DFT results

At the r2SCAN+rVV10 level, orthorhombic ILaPo (Pmmn, No. 59) shows an intralayer electron effective mass of 1.1 m₀, an electron density-of-states effective mass of 2.6 m₀, a N$_c$ at room temperature of 1.1e+20 cm^-3, an energy separation to the next conduction band of 0.00 eV, a hole mass of 0.83 m₀ and an in-plane hole mass of 0.59 m₀.

At the r2SCAN+rVV10 level, minyulite (KAl$_2$(PO$_4$)$_2$F·4H$_2$O) shows an intralayer electron effective mass of 0.57 m₀, an electron density-of-states effective mass of 0.56 m₀, a N$_c$ at room temperature of 1.1e+19 cm^-3, an energy separation to the next conduction band of 1.12 eV, a hole mass of 23 m₀ and an in-plane hole mass of 17 m₀.

According to r²SCAN, CuSnAsSe3 (P21/m) has an intralayer electron effective mass of 0.27 m₀, an electron density-of-states effective mass of 0.92 m₀, a N$_c$ at room temperature of 2.2e+19 cm^-3, an energy separation to the next conduction band of 0.41 eV, a hole mass of 0.36 m₀ and an in-plane hole mass of 0.30 m₀.

At the r2SCAN+rVV10 level, orthorhombic C$_6$H$_8$MnO$_4$S$_2$ (P2$_1$2$_1$2, No. 18) shows an intralayer electron effective mass of 23 m₀, an electron density-of-states effective mass of 8.9 m₀, a N$_c$ at room temperature of 6.6e+20 cm^-3, a gap to the next-higher conduction band in the same spin channel of 0.05 eV, a hole mass of 16 m₀ and an in-plane hole mass of 17 m₀.

According to r2SCAN+rVV10, orthorhombic Br$_2$ErS$_2$Sm (Pmm2, No. 25) has an intralayer electron effective mass of 0.86 m₀, an electron density-of-states effective mass of 1.1 m₀, a N$_c$ at room temperature of 2.8e+19 cm^-3, an energy separation to the next conduction band of 0.30 eV, a hole mass of 0.53 m₀ and an in-plane hole mass of 0.36 m₀.

According to r2SCAN+rVV10, monoclinic C$_8$H$_{12}$CuN$_4$O$_6$V$_2$ (P2$_1$/c, No. 14) has an intralayer electron effective mass of 9.9 m₀, an electron density-of-states effective mass of 7.3 m₀, a N$_c$ at room temperature of 5e+20 cm^-3, a gap to the next-higher conduction band in the same spin channel of 0.00 eV, a ΔE from CBM to opposite-spin CBM of 0.28 eV and an in-plane hole mass of 41 m₀.

According to r2SCAN+rVV10, monoclinic P$_2$Se$_3$ (P2$_1$/c, No. 14) has an intralayer electron effective mass of 1.5 m₀, an electron density-of-states effective mass of 3.1 m₀, a N$_c$ at room temperature of 1.4e+20 cm^-3, an energy separation to the next conduction band of 0.00 eV, a hole mass of 1.6 m₀ and an in-plane hole mass of 1.3 m₀.

At the r2SCAN+rVV10 level, monoclinic Al$_2$H$_4$O$_9$Si$_2$ (Cc, No. 9) shows an intralayer electron effective mass of 0.49 m₀, an electron density-of-states effective mass of 0.48 m₀, a N$_c$ at room temperature of 8.4e+18 cm^-3, an energy separation to the next conduction band of 0.65 eV, a hole mass of 16 m₀ and an in-plane hole mass of 12 m₀.

According to r2SCAN+rVV10, monoclinic I$_4$InY (C2/m, No. 12) has an intralayer electron effective mass of 0.69 m₀, an electron density-of-states effective mass of 2.3 m₀, a N$_c$ at room temperature of 8.9e+19 cm^-3, an energy separation to the next conduction band of 1.19 eV, a hole mass of 0.62 m₀ and an in-plane hole mass of 0.47 m₀.

According to r2SCAN+rVV10, monoclinic I$_2$NpS$_2$ (C2/m, No. 12) has an intralayer electron effective mass of 17 m₀, an electron density-of-states effective mass of 11 m₀, a N$_c$ at room temperature of 9.4e+20 cm^-3, a gap to the next-higher conduction band in the same spin channel of 0.00 eV, a hole mass of 3.9 m₀ and an in-plane hole mass of 3.3 m₀.

According to r2SCAN+rVV10, orthorhombic AlFeH$_3$ (Cmcm, No. 63) has an intralayer electron effective mass of 0.55 m₀, an electron density-of-states effective mass of 2.3 m₀, a N$_c$ at room temperature of 8.6e+19 cm^-3, an energy separation to the next conduction band of 0.10 eV, a hole mass of 0.41 m₀ and an in-plane hole mass of 0.28 m₀.

According to r2SCAN+rVV10, monoclinic Cl$_3$Lu (C2/m, No. 12) has an intralayer electron effective mass of 1.1 m₀, an electron density-of-states effective mass of 1.6 m₀, a N$_c$ at room temperature of 5e+19 cm^-3, an energy separation to the next conduction band of 0.16 eV, a hole mass of 1.8 m₀ and an in-plane hole mass of 4.5 m₀.

According to r2SCAN+rVV10, monoclinic AsGe$_3$P$_2$ (C2/m, No. 12) has an intralayer electron effective mass of 0.35 m₀, an electron density-of-states effective mass of 1.0 m₀, a N$_c$ at room temperature of 2.6e+19 cm^-3, an energy separation to the next conduction band of 0.19 eV, a hole mass of 0.42 m₀ and an in-plane hole mass of 0.79 m₀.

According to r2SCAN+rVV10, triclinic B$_7$H$_8$O$_{16}$Sm (P$\bar{1}$, No. 2) has an intralayer electron effective mass of 4.3 m₀, an electron density-of-states effective mass of 2.8 m₀, a N$_c$ at room temperature of 1.2e+20 cm^-3, an energy separation to the next conduction band of 0.04 eV, a hole mass of 10 m₀ and an in-plane hole mass of 6.7 m₀.

At the r2SCAN+rVV10 level, SrZrBr6 (C2/m) shows an intralayer electron effective mass of 2.0 m₀, an electron density-of-states effective mass of 2.9 m₀, a N$_c$ at room temperature of 1.2e+20 cm^-3, an energy separation to the next conduction band of 0.07 eV, a hole mass of 3.9 m₀ and an in-plane hole mass of 4.4 m₀.

According to r2SCAN+rVV10, monoclinic Sc(ClO$_4$)$_2$(OH)·H$_2$O (P2$_1$/c, No. 14) has an intralayer electron effective mass of 17 m₀, an electron density-of-states effective mass of 21 m₀, a N$_c$ at room temperature of 2.4e+21 cm^-3, an energy separation to the next conduction band of 0.00 eV, a density of states effective mass of holes of 30 m₀ and a N$_V$ (300 K) of 4.1e+21 cm^-3.

At the r2SCAN+U+rVV10 level, monoclinic Br$_4$MgV (P2/m, No. 10) shows an intralayer electron effective mass of 3.9 m₀, an electron density-of-states effective mass of 11 m₀, a N$_c$ at room temperature of 9.8e+20 cm^-3, a gap to the next-higher conduction band in the same spin channel of 0.01 eV, a hole mass of 9.6 m₀ and an in-plane hole mass of 7.6 m₀.

At the r2SCAN+rVV10 level, Zr2TiSe6 (C2/m) shows an intralayer electron effective mass of 0.52 m₀, an electron density-of-states effective mass of 1.6 m₀, a N$_c$ at room temperature of 5.1e+19 cm^-3, an energy separation to the next conduction band of 0.16 eV, a hole mass of 0.36 m₀ and an in-plane hole mass of 0.33 m₀.

At the r2SCAN+rVV10 level, orthorhombic CaCl$_2$·2H$_2$O (Pbcn, No. 60) shows an intralayer electron effective mass of 0.49 m₀, an electron density-of-states effective mass of 0.46 m₀, a N$_c$ at room temperature of 7.9e+18 cm^-3, an energy separation to the next conduction band of 0.91 eV, a hole mass of 3.6 m₀ and an in-plane hole mass of 2.5 m₀.

According to r2SCAN+rVV10, monoclinic NH4LiPO3F (P21/c) has an intralayer electron effective mass of 0.53 m₀, an electron density-of-states effective mass of 0.53 m₀, a N$_c$ at room temperature of 9.7e+18 cm^-3, an energy separation to the next conduction band of 0.62 eV, a hole mass of 27 m₀ and an in-plane hole mass of 22 m₀.

At the r2SCAN+rVV10 level, orthorhombic PPdTe (Pbcn, No. 60) shows an intralayer electron effective mass of 0.56 m₀, an electron density-of-states effective mass of 1.1 m₀, a N$_c$ at room temperature of 2.9e+19 cm^-3, an energy separation to the next conduction band of 0.00 eV, a hole mass of 0.79 m₀ and an in-plane hole mass of 4.1 m₀.

At the r2SCAN+rVV10 level, orthorhombic BrTeY (Pmmn, No. 59) shows an intralayer electron effective mass of 0.84 m₀, an electron density-of-states effective mass of 1.7 m₀, a N$_c$ at room temperature of 5.7e+19 cm^-3, an energy separation to the next conduction band of 0.00 eV, a hole mass of 0.52 m₀ and an in-plane hole mass of 0.35 m₀.

According to r2SCAN+rVV10, monoclinic Br$_2$PdPo (P2$_1$/m, No. 11) has an intralayer electron effective mass of 0.51 m₀, an electron density-of-states effective mass of 1.3 m₀, a N$_c$ at room temperature of 3.6e+19 cm^-3, an energy separation to the next conduction band of 0.00 eV, a hole mass of 0.58 m₀ and an in-plane hole mass of 0.55 m₀.

At the r2SCAN+rVV10 level, Sn3GeS4 (Pm) shows an intralayer electron effective mass of 0.27 m₀, an electron density-of-states effective mass of 0.56 m₀, a N$_c$ at room temperature of 1.1e+19 cm^-3, an energy separation to the next conduction band of 0.62 eV, a hole mass of 0.53 m₀ and an in-plane hole mass of 0.38 m₀.

At the r2SCAN+rVV10 level, Au4Br3Cl (Cmm2) shows an intralayer electron effective mass of 0.74 m₀, an electron density-of-states effective mass of 0.81 m₀, a N$_c$ at room temperature of 1.8e+19 cm^-3, an energy separation to the next conduction band of 0.76 eV, a hole mass of 0.77 m₀ and an in-plane hole mass of 0.52 m₀.

According to r2SCAN+rVV10, orthorhombic AlCl2F (Immm) has an intralayer electron effective mass of 0.68 m₀, an electron density-of-states effective mass of 1.3 m₀, a N$_c$ at room temperature of 3.8e+19 cm^-3, an energy separation to the next conduction band of 2.38 eV, a hole mass of 2.0 m₀ and an in-plane hole mass of 1.4 m₀.